DFT results

[ωB97M-V//ωB97X-D3(BJ)] gas-phase dissociative ionization e⁻ + ScCp2H → ScCpH + Cp⁺ + 2 e⁻ (remark: not checked against measurements): thermochemical threshold at 0 K = 12.67 eV
[PBEsol on HSE06 geometries] 3C-SiC in F-43m, Be on Si's site, 3C polytype, charge -1, spin 1/2, about C3v symmetry, nucleus: C with 1 Be at 1.82 Å and 3 Si at 1.85 to 1.86 Å, 3.22 Å from the atom with the most spin, mean of 3 alike: isotropic ¹³C hyperfine coupling constant = 6.33 MHz, dipolar ¹³C hyperfine coupling constant T (A∥ = a_iso + 2T) = 4.53 MHz, ∫(ρ↑ − ρ↓) dV over the atom's Voronoi cell = 0.042 electrons
[rev-vdW-DF2//r2SCAN+rVV10] fluorinated monoclinic ZrO2(-111) surface at a F coverage of 18.0 nm⁻², ligand transfer F* + In(CH3)3 → CH3* + InF(CH3)2, which hands CH3 to a top Zr atom (originally bonded to 5 F and 3 O), 1.33 nm² surface cell (remark: r2SCAN+rVV10 missed its lab check on barriers; a lower path may exist; the starting site has a lower form; the surface is metastable, as it has a lower form): activation energy from the adsorbed state = 0.44 eV, saddle-point energy relative to the separated reactants = -0.01 eV, Ea,rev (from the adsorbed products) = 0.20 eV
[r2SCAN-D4/SMD//B3LYP-D4] the aqueous cleavage of the Si-O bond of Si(OH)3-OH by F⁻ with NH4⁺, 3 further explicit waters, etchant at 1 mol/L, its parts already together, an alternative to the lowest path found, associative path (remark: this method missed its lab check; a structure keeps a stray imaginary mode): largest free energy barrier at 25 °C measured from the reactants or any preceding minimum = 49.1 kJ mol⁻¹
[r2SCAN ΔSCF on r2SCAN+rVV10 geometries] hydroxyl-covered monoclinic HfO2(001) with a bridging OH density of 7.6 × 10¹⁴ cm⁻², surface Hf atom (bonded to 6 O, and to O of the adsorbate; 1.1 Å below the adsorbate-free surface's top heavy atom) beside the adsorbed product of the step O-H* + Ti(OiPr)4 → O-Ti(OiPr)3* + iPrOH, adsorbate coverage of 0.95 per nm² (remark: its lab check passed, but had no case like this; the product may have lower forms; less sure for a transition metal in a compound): Hf 4f7/2 relative binding energy (substrate line set to zero) = -0.13 eV, initial-state term of ΔEB(Hf 4f7/2) relative to the substrate line = -0.24 eV, Hf 4f7/2 XPS shift due to final-state effects, measured from the substrate's own peak = 0.11 eV
[rev-vdW-DF2] CH3CHC adsorbed on the Al-terminated Ni2Al3(10-11) surface: d_min(C–Al), adsorbate C to surface Al = 2.01 Å, longest C-C bond length in the adsorbate = 1.52 Å, longest intra-adsorbate C-H bond length = 1.11 Å
[DFT-PBEsol] amorphous SiO2 with 4.1 OH/nm², band of the bend of OH bonded to Si (mixed with the motion of the slab's own bonds; Si-O stretch of OH bonded to Si; the 2nd highest in wavenumber of 3 such; one mode per cell) at the reacting site before the step O-H* + Hf(NEtMe)4 → O-Hf(NEtMe)3* + HNEtMe, cell area 1.5 nm² (remark: not checked against measurements; one small patch, and a learned potential made the glass; less sure, as it couples to atoms that were held): IR intensity per cell with the field normal to the surface = 55 km/mol
[DFT-r2SCAN] InGaZnO4 in a low-density amorphous state at 4.75 g/cm³, H atom (neighbours In at 1.90 Å (which has 5 O), In at 1.97 Å (3 O); nearest O at 2.65 and 2.88 Å) at an O vacancy holding one H (charge 0; as H on metal; the missing O was bonded to 2 In and 1 Zn; nearest metals In at 1.6 Å, Zn at 2.4 Å, In at 2.4 Å, Ga at 3.0 Å and In at 3.7 Å) (remark: a learned potential made the glass; it may ionize in a larger cell; this form is never the stable one in HSE06): integrated s spin density within the atom's PAW sphere = 0.048 electrons
[DFT-r2SCAN] Al diffusion along the Σ3 (110) twist grain boundary in bcc Mo (remark: this method missed its lab check): energy of substitutional Al relative to the lowest-energy Al configuration there = 0.00 eV, energy of the Al–vacancy complex on Mo sites above the most stable Al configuration there = 2.42 eV
[optB88-vdW//rev-vdW-DF2] AlH2(N(CH3)2) on the Al/Ru termination of RuAl(110) (remark: the same calculation in rev-vdW-DF2 missed its lab check on binding energies): Gibbs free energy change on adsorption (harmonic) at 200 °C and 10 Pa = -2.43 eV, Gibbs free energy change on adsorption (harmonic) at 300 °C and 10 Pa = -2.19 eV, Gibbs free energy change on adsorption (harmonic) at 400 °C and 10 Pa = -1.95 eV
[RPBE] Cu diffusion along the Σ11 (113)[1-10] symmetric tilt grain boundary in fcc Al (remark: the same calculation in r2SCAN missed its lab check): diffusion activation energy along [1-10], including any defect formation = 0.91 eV, diffusion activation energy along [33-2], including any defect formation = 1.10 eV, change in diffusion activation energy from bulk to boundary (direction of lowest activation energy) = -0.23 eV, activation energy of the triple product sδD_gb minus that of bulk diffusion (easiest direction) = -0.29 eV
[HSE06 on r2SCAN geometries] indium gallium oxide (amorphous, 2 In per 1 Ga), Ga atom (bonded to 5 O at 1.84 to 2.00 Å), quenched structure 7, no defects (remark: such values missed their lab check; a learned potential made the glass): C_Q(⁷¹Ga) = 9.0 MHz
[optB86b-vdW on r2SCAN geometries] Ta2N in #162, point defect Cd_{Ta} (remark: not checked against measurements): dissolution energy of Cd with elemental bulk Cd and Ta as reference states = 3.29 eV
[DFT-r2SCAN] CdTe, point defect Ru_{Cd}, N↑ − N↓ equivalent to 0 μB at q = +2 and 1 μB at q = +1 (remark: from an extrapolated curve; such barriers missed their lab check, and real ones can be far lower): ΔEb for electron capture, q = +2 (classical, from potential energy curves along the configuration coordinate) = 0.81 eV
[DD-r2SCAN] tetragonal GeO2, N_{O}-Al_{Ge} associate, ground-state configuration in each charge state (remark: depends on the cell's size; not checked against measurements): lowest of the three principal elastic dipole components, charge +4, Fermi level pinned to the VBM (positive = lattice dilation) = 15.3 eV, elastic dipole P_mid (intermediate eigenvalue, positive for outward expansion of the crystal), charge +4, EF = VBM = 21.7 eV, largest eigenvalue of the defect force-dipole tensor at charge +4, with the Fermi level at the valence band edge (positive when the defect expands the lattice) = 36.2 eV
[DFT (LDA)] Zr-site co-substituted BaZrO3 perovskite (1 Sc + 1 Ta, 8-f.u. cell), lowest-energy ordering found, zero-stress cell, space group P2/m, pseudocubic lattice parameters a ≤ b ≤ c, single domain at 0 K under fixed strain (remark: not checked against measurements; its symmetry isn't settled): effective k value along a over ±1 MV/cm = 52.8, P_ind along a at 1 MV/cm = 4.59 μC/cm², energy storage density (ESD) for a field of 1 MV/cm parallel to a = 2.28 J/cm³